DFT results

| formula | symmetry | method | magnetic moment [μ_B/atom] |
|---|---|---|---|
| Cu$_{3}$HfNaO$_{6}$Sn | C2 | r2SCAN | 0.00 |
| BaSrTi2O6 | R3m | r2SCAN | 0.00 |
| AsO$_{5}$Sb | P2$_{1}$/c | r2SCAN+rVV10 | 0.00 |
| Ge$_{3}$O$_{12}$Sb$_{4}$ | I$\bar{4}$3d | r2SCAN | 0.00 |
| AlLiO$_{8}$Zn$_{6}$ | Pmn2$_{1}$ | r2SCAN+rVV10 | 0.00 |
| Ge$_{2}$Ir$_{24}$O$_{3}$ | P$\bar{1}$ | r2SCAN | 0.00 |
| Hf(SeO3)2 | Pa-3 | r2SCAN+rVV10 | 0.00 |
| N$_{5}$Sc$_{4}$Ta | Immm | r2SCAN+rVV10 | 0.00 |
| LiPSn | R3m | r2SCAN+rVV10 | 0.00 |
| CrCuO$_{4}$ | Cmcm | r2SCAN+rVV10 | 0.00 |
| Co$_{16}$Lu$_{15}$Ni$_{17}$ | F$\bar{4}$3m | r2SCAN | 0.44 |
| OScZr$_{3}$ | Pm$\bar{3}$m | r2SCAN | 0.00 |
| Ni(IO3)2 | Pa-3 | r2SCAN+U | 0.22 |
| H$_{7}$Si$_{14}$C$_{14}$O$_{3}$ | R$\bar{3}$ | r2SCAN | 0.00 |
| VWSb | P4/nmm | r2SCAN | 0.00 |
| KO$_{3}$W | Pm$\bar{3}$m | r2SCAN | 0.00 |
| I$_{2}$Nb$_{40}$Rb$_{2}$Sb$_{11}$Te$_{4}$ | Imm2 | PBEsol | 0.00 |
| SrSc2AsS2 | P-3m1 | r2SCAN | 0.00 |
| Li$_{17}$N$_{17}$Zr$_{9}$ | P3m1 | r2SCAN | 0.00 |
| Cu4Te | P-3 | r2SCAN | 0.00 |
| pyrochlore La2Hf2O7 | Fd-3m | HSEsol | 0.00 |
| LaN$_{3}$Zr$_{2}$ | P6$_{3}$/mmc | r2SCAN | 0.00 |
| SrPbSIF | P4/nmm | optB86b-vdW | 0.00 |
| CdGe$_{2}$O$_{5}$ | Pbam | r2SCAN | 0.00 |
| Co$_{7}$F$_{16}$Pb | C2 | r2SCAN+U | 0.12 |
| orthorhombic Pt$_{3}$Si | - | PBEsol | 0.00 |
| double perovskite La$_{2}$LiNbO$_{6}$ | - | HSE06 | 0.00 |
| AgO$_{8}$RuS$_{2}$ | C2/m | r2SCAN | 0.00 |
| GaNi$_{2}$Si$_{3}$ | Pn$\bar{3}$m | revTPSS | 0.00 |
| MgRu3Os3Al2Si7 | P-1 | r2SCAN+rVV10 | 0.00 |
| BaBeBiLaS$_{5}$ | P2$_{1}$2$_{1}$2$_{1}$ | r2SCAN+rVV10 | 0.00 |
| Ga$_{18}$Lu$_{17}$O$_{54}$Tl | P3m1 | r2SCAN | 0.00 |